crystal  case  functional  remark  barrier to permeation (highest point of the easiest path through the glass, relative to the free gas) [eV]  barrier to diffusion (highest point of the easiest path through the glass, relative to the lowest site) [eV]  zero-point correction to the barrier to permeation [eV]
carbon-doped oxide (SiCOH) with two CH3 for every three Si (amorphous Si27C18O45H54 model)  one HF molecule, at one cell's bottleneck, centred 2.43 Å from the nearest atom of the undisturbed glass, closest contact H to H 2.20 Å  r2SCAN+rVV10  not checked against measurements; the glass is a bond-switching model; a lower path may be missing  -0.21  0.37  0.02
low-density amorphous SiO2 network  one Ar atom, at one cell's bottleneck, in a ring of 9 Si and 9 O atoms, centred 2.78 Å from the nearest atom of the undisturbed glass, closest contact Ar to O 2.93 Å  r2SCAN+rVV10  not checked against measurements; the glass is a bond-switching model  -0.02  0.21  0.01